ωB97M-V//ωB97X-D3(BJ) run on the gas-phase dissociation OsO3F2⁻ → OsO3F + F⁻ (remark: not checked against measurements) finished: dissociation energy at 0 K = 3.70 eV
ωB97M-V//ωB97X-D3(BJ) run on dissociation of Mo(C6H6)(CO)⁺ into Mo(C6H6) and CO⁺ in the gas phase (remark: not checked against measurements) finished: dissociation energy at 0 K = 9.72 eV
ωB97M-V//ωB97X-D3(BJ) run on gas-phase dissociation Zr(OiPr)2⁺ → Zr(OiPr) + OiPr⁺ (rearranged) (remark: not checked against measurements) finished: dissociation energy at 0 K = 4.92 eV
ωB97M-V//ωB97X-D3(BJ) run on gas-phase dissociation MoPhF5⁺ (rearranged) → MoPhF4⁺ (rearranged) + F (remark: not checked against measurements; a ground state's spin is unsure) finished: dissociation energy at 0 K = 3.57 eV
ωB97M-V//ωB97X-D3(BJ) run on dissociation of MgCl(NCO)⁺ into MgCl and NCO⁺ in the gas phase (remark: not checked against measurements) finished: dissociation energy at 0 K = 5.89 eV
ωB97M-V//ωB97X-D3(BJ) run on the gas-phase dissociation TaFCl3⁺ → TaFCl2 + Cl⁺ (remark: not checked against measurements; a ground state's spin is unsure; spin-contaminated) finished: dissociation energy at 0 K = 9.85 eV
ωB97M-V//ωB97X-D3(BJ) run on gas-phase dissociation PH2(OtBu)⁺ → PH2 + OtBu⁺ (rearranged) (remark: not checked against measurements) finished: dissociation energy at 0 K = 0.81 eV
ωB97M-V//ωB97X-D3(BJ) run on dissociation of GeCl(NH2)⁺ into GeCl and NH2⁺ in the gas phase (remark: not checked against measurements) finished: dissociation energy at 0 K = 5.34 eV
ωB97M-V//ωB97X-D3(BJ) run on gas-phase dissociation Ir(Me-amd)(C2H4)⁻ → Ir(C2H4)⁻ + Me-amd, Me-amd: N,N'-dimethylacetamidinato (remark: not checked against measurements; a ground state's spin is unsure; spin-contaminated) finished: dissociation energy at 0 K = 4.08 eV
ωB97M-V//ωB97X-D3(BJ) run on the gas-phase dissociation AlH(NMe2)⁺ → Al(NMe2)⁺ + H (remark: not checked against measurements) finished: dissociation energy at 0 K = 2.80 eV
ωB97M-V//ωB97X-D3(BJ) run on I⁻ + CFI dissociation channel of isolated CFI2⁻ (remark: not checked against measurements) finished: dissociation energy at 0 K = 0.88 eV
ωB97M-V//ωB97X-D3(BJ) run on the gas-phase dissociation AsH2(NEt2)⁻ → AsH(NEt2) + H⁻ (remark: not checked against measurements; the ion is at best metastable) finished: dissociation energy at 0 K = 1.41 eV